formula & system & method & remark & result \\
\hline
SiCl4 adsorbed on α-quartz SiO2(10-10) with 7.6 vicinal silanols per nm² & adsorbed without dissociation, 0.76/nm² & r2SCAN+rVV10 & - & min. nonbonded d(Cl···O), Cl in adsorbate, O in surface 3.27 Å; largest change in Si–Cl bond distance upon adsorption 0.005 Å \\
PF$_3$(ads) on NiAl(110) with Al/Ni termination & - & rev-vdW-DF2 & this method missed its lab check & binding energy to the surface (negative if bound) -1.03 eV; E$_{form}$ (ref. HF(g), PH$_3$(g), H$_2$(g)) -2.43 eV \\
the gas-phase dissociative ionization e⁻ + C2F5COF → CF2CF2CFO + F⁺ + 2 e⁻ & parent molecule: pentafluoropropionyl fluoride & r2SCAN-D4//ωB97X-D3(BJ) & - & E$_{th}$ (thermochemical, 0 K) 22.66 eV \\
amorphous InGaZnO4 (cooled at 270 K/ps) & O atom (bonded to 2 In and 2 Zn; 2.87 Å from the defect) at interstitial H (charge -1; as a hydroxyl; nearest metals Zn at 2.6 Å, In at 2.7 Å, In at 2.7 Å, In at 2.7 Å and In at 2.9 Å) & LAK on r2SCAN geometries & such values missed their lab check; a learned potential made the glass; it may ionize in a larger cell; metals trap two of the electrons, and in HSE06 such forms are almost never as stable as charge +1 & ¹⁷O quadrupole coupling C_Q (eQV_zz/h) -1.62 MHz \\